Simulation summary

SiGeS4 in I-4, -3% biaxial strain in the (100) plane, other dimensions held / DFT (LDA) (remark: doubtful) / hole conductivity effective mass (directional harmonic mean): 1.024 m₀